the reaction CHCHCCHCH* → CHCHCCH* + CH* on Mo(110) by harmonic transition-state theory on r2SCAN+rVV10//rev-vdW-DF2 (remark: the same calculation in rev-vdW-DF2 missed its lab check on barriers) => log10 of the forward rate constant in s⁻¹ at 200 °C 8.3, log10 of the forward rate constant in s⁻¹ at 300 °C 9.1, log10 of the forward rate constant in s⁻¹ at 400 °C 9.8, log10 of the reverse rate coefficient in s⁻¹ per surface site at 300 °C, for unit coverages of the reacting species 1.0
aqueous reaction of HF<sub>2</sub>⁻ with [B(OH)F<sub>2</sub>-OSiH<sub>3</sub>]⁻ (a cluster representing borosilicate glass) that breaks the B–O bond, 3 additional explicit water molecules, 1 M etchant, dissociative pathway by ωB97M-V/C-PCM//B3LYP-D4 (remark: this method missed its lab check; continuum solvation is poor at so high a charge; rough, as its top isn't a saddle) => Gibbs free energy barrier at 25 °C (largest rise from the reactants or any preceding minimum) 95.7 kJ mol⁻¹, common logarithm of the transition-state theory (TST) rate per bond per second in 1 molar etchant at 25 °C -4.0
ZnInGaO4 in R3m, B on Ga's site by DD-RSH-CAM (remark: the carriers may be the host's own; a charge may not be stable; the host's gap may be too wide) => E(+2/+1) - E<sub>VBM</sub> 1.71 eV, E<sub>CBM</sub> - E(+2/+1) 2.76 eV
α-quartz SiO<sub>2</sub>, Ge–H complex (Ge<sub>Si</sub>–H<sub>i</sub>), charge -1, atom: Ge with 3 O at 1.86 to 1.89 Å, part of the defect by r2SCAN ΔSCF (remark: such values missed their lab check) => Ge 2p BE shift referenced to the germanium-on-silicon defect with charge 0 -3.38 eV, Ge 2p initial-state CLS vs. Ge_Si (q = 0) -3.13 eV, final-state contribution to the Ge 2p core-level shift relative to Ge on the Si site in charge state 0 -0.25 eV
amorphous In-Zn mixed oxide with a molar In-to-Zn ratio of 1:1, In atom (bonded to 6 O at 2.11 to 2.35 Å), pristine, quenched model 4 by r2SCAN with semicore states (remark: such values missed their lab check, which had only other elements; a learned potential made the glass) => ¹¹⁵In quadrupolar coupling constant C_Q -145 MHz
clean ruthenium (0001) surface, bis(ethylcyclopentadienyl)ruthenium adsorbed on a full inhibitor layer of hexamethyldisilazane (bound by SiMe3(NHSiMe3) → Si2C6H18N* + ½ H2; 1.9 per nm²), 1.57 nm² surface unit cell by rev-vdW-DF2//r2SCAN+rVV10 (remark: not checked against measurements) => molecular adsorption energy, E(surface + molecule) − E(surface) − E(molecule) -0.63 eV
gas-phase reaction Al(N(CH3)2)2I → Al(N(CH3)2)2 + I by a collision-limit estimate on ωB97M(2)//PBE0-D3(BJ) with Lindemann falloff (remark: not checked against measurements) => decadic logarithm of the maximum rate coefficient in s⁻¹ at 300 °C in 100 Pa of N<sub>2</sub> -16.2
the gas-phase reaction Ta(NEt)Me3 → Ta(NEt)Me2 + Me by a collision-limit estimate on ωB97M(2)//PBE0-D3(BJ) (remark: not checked against measurements) => log10(k∞,max/s⁻¹) at 200 °C -19.9, log10(k∞,max/s⁻¹) at 300 °C -13.3, log10(k∞,max/s⁻¹) at 400 °C -8.7